Calculations on a (11-20)-oriented surface of trigonal ordered Ga0.25Al0.75As0.25Sb0.75 in P3m1, trigonal (film 8.5 angstroms in thickness) with sX-LDA yield a theoretical smallest direct gap of 1.661 eV. Calculations on vanadium replacing Ti (next to 4 Co, 4 Ru and 6 Ti) in tetragonal Ti3RuCoCu in P4mm, tetragonal (1-in-12 replacement) with PET-OMat-S (machine-learned potential) yield a substitution energy of 0.85 eV. With SCC-DFTB (tight binding), we obtain for a (311)-oriented surface of cubic metallic silver in Fm-3m, cubic (film 12.2 angstroms in thickness) a surface energy of 1.24 J/m2. In experiments on Ag (Fm-3m), the mean surface energy is 1.14 J/m² (crystal-vapor). With TM, we obtain for Ga substituting for Ge (site 2 of 2) in GeNO2 in Pm (1 in 8) a net spin moment of the cell of 1 μB and a largest spin moment on one atom of 0.330 μB. With SG4, we obtain for ZnSnGeO5 in C2/c (remark: doubtful) a hole mass (harmonic mean over directions) of 1.564 m_e. Calculations on tetragonal ordered IrIn0.5Ga0.5 in P4/mmm, tetragonal with GGA-PBEsol yield an energy of formation of -0.24 eV/atom. With GGA-PBEsol, we obtain for a neutral Sr monovacancy (site 1 of 3) in rhombohedral Sr3Gd4O9 in R3, rhombohedral (cell size N_atoms = 32) a mean outward shift of the defect site's first shell of neighbours of 0.560 Å and a largest shift of a host atom of 0.930 Å. Calculations on monoclinic Cd3Zn3S2Se4 in Pm, monoclinic with LDA yield a theoretical widest gap near the Fermi level of 0.483 eV and a theoretical gap between filled and empty levels of 0.483 eV. Calculations on a (110) film of Fe4IrAl5 (about 8 Å thick, with Zn for the outermost Al) with HSE06 yield a density of states within about 0.2 eV of the Fermi level of 0.278 states/eV per atom, a spin polarisation near the Fermi level of 4.69 % and a largest spin moment on one atom of 3.065 μB. Calculations on monoclinic FeRuGa in Pm, monoclinic with GGA-PBEsol (remark: doubtful: it relaxed to a cell whose proportions differ from the given one's by over 8%) yield a volume of 12.5 Å³/atom. Calculations on cubic MnAl12 in Im-3, cubic with GGA-PBEsol yield a density of states within about 0.4 eV of the Fermi level of 0.313 states/eV per atom. Calculations on tetragonal ordered KTa0.5Nb0.5O3 in I4mm, tetragonal with WC yield an energy of mixing from KNbO3 and KTaO3 in the P4mm structure of 2.945 meV/atom.